crystal	space group	theory	remark	net magnetic moment μ [μB/atom]
HfZr₂O₆	#141	r2SCAN meta-GGA	-	0.00
KCuF₄	#36	r2SCAN meta-GGA	-	0.00
Eu₂AsI	#166	r²SCAN+rVV10	-	3.50
Np₃Pt₃Ga₈	#71	r2SCAN meta-GGA	the magnetic order is undecided	0.90
Cs₂ZnMn₂S₄	#134	r²SCAN+rVV10	-	0.00
P₄N₄Br₈	#82	r²SCAN+rVV10	-	0.00
Er₂MgGe₂	#127	DFT (PBE)	4f moments left out	0.00
KRa₂Nb₃O₁₀	#36	HSE06 hybrid DFT	-	0.00
Ca₃InSnI₅	#156	optB86b-vdW	-	0.00
Ni(OH)₂	#164	HSE06 hybrid DFT	-	0.00
Ba2HfSnO6	P-3m1	HSE06 hybrid DFT	-	0.00
LiYSe₂	#166	r²SCAN+rVV10	-	0.00
SrTiF₆	#148	r2SCAN meta-GGA	-	0.00
K₂MnO₃	#63	r²SCAN+rVV10	-	0.00
CsSrBr3	Pnma	r2SCAN meta-GGA	-	0.00
Na₂AgH₃	#36	r2SCAN meta-GGA	-	0.00